r2SCAN+rVV10 gives sodium strontium neptunium sulfide (Na2Sr3NpS6) (C2/m, monoclinic) a me* of 11.00 m_e.